DFT results

According to WC, CsAcSe2 (P63/mmc) has a computed band gap of 2.39 eV.
According to DFT (LDA), intermetallic YTiHfIr2 (I-4m2, no. 119) has a DOS within ~0.2 eV of EF of 0.907 states/eV per atom.
According to DFT-r2SCAN, intermetallic ZrZnGa2 (P4/mmm, no. 123) (at 1.5 GPa) has a lattice parameter along the a axis of 4.052 angstrom, a unit cell dimension c of 3.973 angstrom, a density of 7.536 g cm⁻³, an average nearest-neighbour interatomic distance of 2.837 angstrom and a mean distance between the zinc site and the 12 closest atoms of 2.847 angstrom.
According to DFT-HSE06, Sc2SiO5 (I41/amd) has a computed band gap of 4.52 eV.
At the LDA (VWN) level, the hafnium zirconium indium carbide Hf3ZrIn2C2 (P3m1, no. 156) shows a DOS within ~0.2 eV of EF of 0.269 states/eV per atom.
According to DFT-r2SCAN, LiZrNO (Pmmn) (remark: doubtful) has a directional harmonic mean hole mass ⟨1/mh*⟩⁻¹ of 0.460 m_e.
At the revPBE0 level, the indium gallium aluminum phosphide In2GaAlP4 (I-4, no. 82) (remark: doubtful: it includes the strain energy of another functional's geometry) shows a ΔH_mix relative to In3AlP4 (I-42m) and Ga3AlP4 (I-42m) of 3.881 meV/atom.
According to DFT-r2SCAN, AlCdPSe (R3m, no. 160) (on the lattice of CdAlAsSe) has a computed band gap of 1.75 eV.